Computed values

AlInPSb (P3m1, trigonal), (11-20) face, 4.2-Å-thick slab
functional: PBEsol+D3(BJ)
remark: doubtful: it includes the strain energy of another functional's geometry
surface energy per unit area: 0.69 J m-2

Ag2MgCa3 (P4/mmm, tetragonal), (101) face, 10.4-Å-thick slab
functional: DFT-PBEsol
surface energy per unit area: 0.80 J m-2

NbAlC2 (R-3m, rhombohedral), (11-20) face, 9.3-Å-thick slab
functional: WC
remark: doubtful: it includes the strain energy of another functional's geometry
surface energy per unit area: 3.00 J m-2

MgB (R-3m, rhombohedral), (11-20) face, 4.7-Å-thick slab
functional: DFT-r2SCAN
surface energy per unit area: 1.68 J m-2

GaHg2CsTe4 (I222, orthorhombic), (001) face, 18.9-Å-thick slab
functional: PBEsol+D3
remark: doubtful: it includes the strain energy of another functional's geometry
surface energy per unit area: 0.26 J m-2

Sc4CN (C2/m, monoclinic), (010) face, 4.9-Å-thick slab
functional: DFT-PBEsol
surface energy per unit area: 2.02 J m-2

CrMn2CGe (I4/mcm, tetragonal), (100) face, 7.8-Å-thick slab
functional: DFT-HSE06
remark: doubtful: it includes the strain energy of another functional's geometry
surface energy per unit area: 1.11 J m-2

Ni2CoFe2Mn (P4mm, tetragonal), (110) face, 6.9-Å-thick slab
functional: PET-OMat-S (machine-learned potential)
surface energy per unit area: 2.40 J m-2

RuYO3 (Pnma, orthorhombic), (100) face, 11.6-Å-thick slab
functional: DFT-HSE06
remark: doubtful: it includes the strain energy of another functional's geometry
surface energy per unit area: 1.58 J m-2

V4SiSb2 (I4/mcm, tetragonal), (101) face, 10.5-Å-thick slab
functional: GAM
remark: doubtful: it includes the strain energy of another functional's geometry
surface energy per unit area: 2.02 J m-2

Ti2HfMg3N6 (C2/m, monoclinic), (010) face, 4.6-Å-thick slab
functional: HSEsol
remark: doubtful: it includes the strain energy of another functional's geometry
surface energy per unit area: 3.18 J m-2

MnK2H6 (Fm-3m, cubic), (110) face, 5.7-Å-thick slab
functional: DFT-r2SCAN
surface energy per unit area: 0.22 J m-2

Pd2NiAu (R-3m), (10-10) surface, 5.6 Å film
functional: HISS
remark: doubtful: it includes the strain energy of another functional's geometry
surface energy per unit area: 1.48 J m-2

ZnCu2Y (Pnma, orthorhombic), (100) face, 3.4-Å-thick slab
functional: DFT-PBEsol
surface energy per unit area: 1.50 J m-2

GaMn3Hf2 (P63/mmc, hexagonal), (10-10) face, 8.5-Å-thick slab
functional: SevenNet-l3i5 (machine-learned potential)
surface energy per unit area: 2.15 J m-2

In2SeS (Pmn21), (100) surface, 10.1 Å film
functional: HISS+SOC
remark: doubtful: it includes the strain energy of another functional's geometry
surface energy per unit area: 0.57 J m-2

Ge11C (C2, monoclinic), (100) face, 12.2-Å-thick slab
functional: DFT-r2SCAN
surface energy per unit area: 0.77 J m-2

CoFe7 (Fmmm, orthorhombic), (110) face, 7.9-Å-thick slab
functional: PET-OMat-S (machine-learned potential)
surface energy per unit area: 2.41 J m-2

Zn2AgPd (Fm-3m, cubic), (110) face, 4.3-Å-thick slab
functional: DFT-HSE06
remark: doubtful: it includes the strain energy of another functional's geometry
surface energy per unit area: 0.93 J m-2

Au2AgZn (P4/mmm), (110) surface, 4.2 Å film
functional: DFT-r2SCAN
surface energy per unit area: 0.91 J m-2

Ag2PdY3 (P-3m1, trigonal), (11-20) face, 7.5-Å-thick slab
functional: DFT-r2SCAN
surface energy per unit area: 1.08 J m-2

Rh2Ge (Pnma, orthorhombic), (100) face, 5.4-Å-thick slab
functional: DFT-HSE06
remark: doubtful: it includes the strain energy of another functional's geometry
surface energy per unit area: 1.97 J m-2

AlIr2NbCa (I-4m2, tetragonal), (100) face, 6.2-Å-thick slab
functional: DFT (LDA)
remark: doubtful: it includes the strain energy of another functional's geometry
surface energy per unit area: 1.98 J m-2

SnMgBaAs2 (Cmc21, orthorhombic), (100) face, 9.1-Å-thick slab
functional: DFT-HSE06
remark: doubtful: it includes the strain energy of another functional's geometry
surface energy per unit area: 0.56 J m-2

MoCoGa (F-43m), (110) surface, 9.8 Å film
functional: MACE-MPA-0 (machine-learned potential)
surface energy per unit area: 2.00 J m-2

LaPt2Ge (Pnma), (001) surface, 8.8 Å film
functional: r2SCAN+SOC
remark: doubtful: it includes the strain energy of another functional's geometry
surface energy per unit area: 1.21 J m-2

CaGeO3 (C2/c), (001) surface, 10.7 Å film
functional: DFT-HSE06
surface energy per unit area: 0.76 J m-2

Rb2CdSnCl6 (R-3), (10-10) surface, 4.4 Å film
functional: DFT-PBEsol
surface energy per unit area: 0.10 J m-2

YGa4 (Imma), (100) surface, 4.4 Å film
functional: DFT-HSE06
remark: doubtful: it includes the strain energy of another functional's geometry
surface energy per unit area: 0.91 J m-2

TaPd2Cu (P4/mmm), (110) surface, 8.0 Å film
functional: DFT (LDA)
remark: doubtful: it includes the strain energy of another functional's geometry
surface energy per unit area: 2.36 J m-2

Pt2GeSi2 (P21/m, monoclinic), (010) face, 5.4-Å-thick slab
functional: TM
remark: doubtful: it includes the strain energy of another functional's geometry
surface energy per unit area: 1.54 J m-2

V3C (Pnma, orthorhombic), (100) face, 8.2-Å-thick slab
functional: DFT-r2SCAN
surface energy per unit area: 3.50 J m-2